[GFN1-xTB (tight binding)] ordered Si₀.₅Sn₀.₅ [P6₃mc]: energy relative to the P3m1 structure = 4.53 meV/atom
[SCAN] AuPbBi [Fddd] (remark: doubtful: it includes the strain energy of another functional's geometry): energy relative to the P3m1 structure = 73.68 meV/atom
[DFT (LDA)] cadmium monosulfide (CdS) [P6₃mc], initial structure: P63mc: energy relative to the P3m1 structure = 0.06 meV/atom
[DFT (r2SCAN)] 4H-zinc monosulfide, initial structure: P63mc: energy relative to the P3m1 structure = 0.87 meV/atom
[vdW-DF3-opt2] rock-salt magnesium monosulfide [Fm3̄m]: energy relative to the P3m1 structure = -49.62 meV/atom
[DFT (LDA)] HgS [P42/mnm] (remark: doubtful: it includes the strain energy of another functional's geometry): energy relative to the P3m1 structure = 36.65 meV/atom
[DFT (r2SCAN)] 4H-carborundum [P6₃mc], initial structure: P63mc: energy relative to the P3m1 structure = 0.02 meV/atom
[DFT (r2SCAN)] PbHgSe₂ [P3̄m1]: energy relative to the P3m1 structure = 81.86 meV/atom